Simulation summary

Crystal & Space group & Functional & Result \\
\hline
rhombohedral LaPdAgIn & R3m & r²SCAN & size of the In NMR quadrupolar coupling C$_{Q}$ 244 MHz; highest ν$_{NQR}$(In) 40.7 MHz \\
trigonal Sc$_{3}$Au$_{4}$Zn$_{2}$Ga$_{2}$ & P$\bar{3}$m1 & r²SCAN & size of the Ga NMR quadrupolar coupling C$_{Q}$ 40.0 MHz; highest ν$_{NQR}$(Ga) 20.0 MHz \\
tetragonal Cs$_{2}$Rb$_{5}$O$_{2}$Br$_{3}$ & I4/mmm & r²SCAN+rVV10 & size of the O NMR quadrupolar coupling C$_{Q}$ 0.095 MHz; highest ν$_{NQR}$(O) 0.028 MHz \\
monoclinic Pb$_{4}$O$_{2}$SBr$_{2}$ & C2/m & r²SCAN+rVV10 & size of the S NMR quadrupolar coupling C$_{Q}$ 10.3 MHz; highest ν$_{NQR}$(S) 5.18 MHz; electric field gradient (EFG) V$_{zz}$ at bromine nuclei 3.42 ×10²¹ V/m²; asymmetry parameter η of the Br EFG tensor 0.39; size of the Br NMR quadrupolar coupling C$_{Q}$ 25.5 MHz; highest ν$_{NQR}$(Br) 13.1 MHz \\
ScHf2Ni4Ge4 & Immm & r²SCAN & size of the Hf NMR quadrupolar coupling C$_{Q}$ 856 MHz; highest ν$_{NQR}$(Hf) 174 MHz; electric field gradient (EFG) V$_{zz}$ at nickel nuclei 1.29 ×10²¹ V/m²; asymmetry parameter η of the Ni EFG tensor 0.95; size of the Ni NMR quadrupolar coupling C$_{Q}$ 5.06 MHz; highest ν$_{NQR}$(Ni) 2.88 MHz \\
rhombohedral Ni$_{2}$PdGe$_{4}$ & R$\bar{3}$m & r²SCAN & size of the Pd NMR quadrupolar coupling C$_{Q}$ 138 MHz; highest ν$_{NQR}$(Pd) 41.4 MHz \\
MnCrNbO6 & P42nm & r²SCAN+U & size of the Cr NMR quadrupolar coupling C$_{Q}$ 2.80 MHz; highest ν$_{NQR}$(Cr) 1.40 MHz; electric field gradient (EFG) V$_{zz}$ at niobium nuclei -4.34 ×10²¹ V/m²; asymmetry parameter η of the Nb EFG tensor 0.36; size of the Nb NMR quadrupolar coupling C$_{Q}$ 33.6 MHz; highest ν$_{NQR}$(Nb) 5.54 MHz \\
orthorhombic LaBiF$_{6}$ & Amm2 & r²SCAN & size of the Bi NMR quadrupolar coupling C$_{Q}$ 83.0 MHz; highest ν$_{NQR}$(Bi) 13.7 MHz \\
orthorhombic Cs$_{2}$ZnSiTe$_{4}$ & Fddd & r²SCAN+rVV10 & size of the Zn NMR quadrupolar coupling C$_{Q}$ 0.488 MHz; highest ν$_{NQR}$(Zn) 0.146 MHz; electric field gradient (EFG) V$_{zz}$ at silicon nuclei -0.36 ×10²¹ V/m²; asymmetry parameter η of the Si EFG tensor 0.21; electric field gradient (EFG) V$_{zz}$ at tellurium nuclei 42.4 ×10²¹ V/m²; asymmetry parameter η of the Te EFG tensor 0.64 \\
monoclinic Na$_{2}$MgHfS$_{4}$ & P2/m & r²SCAN & size of the Hf NMR quadrupolar coupling C$_{Q}$ 1119 MHz; highest ν$_{NQR}$(Hf) 239 MHz \\
monoclinic Ca$_{2}$NiVO$_{6}$ & P2$_{1}$/m & r²SCAN+U & size of the V NMR quadrupolar coupling C$_{Q}$ 4.31 MHz; highest ν$_{NQR}$(V) 0.922 MHz \\
hexagonal TiNbSn & P6$_{3}$/mmc & r²SCAN & size of the Nb NMR quadrupolar coupling C$_{Q}$ 37.3 MHz; highest ν$_{NQR}$(Nb) 6.22 MHz; electric field gradient (EFG) V$_{zz}$ at tin nuclei 3.29 ×10²¹ V/m²; asymmetry parameter η of the Sn EFG tensor 0.00 \\